First-principles data

The recoil ejection of Br from the surface of Si(100)-(2×1):H surface (one H per dimer atom) after substitution of Br for H at 5.1 sites/nm² (outermost Br atom with 1 Br-Si bond to the surface, recoil along the outward surface normal, 1.18 nm² cell, 0 K) was studied in r2SCAN meta-GGA (remark: Bader's method divides the host's own bonds unreliably), where its mean Bader charge on the bonded Si neighbors before the kick equals 0.56 e.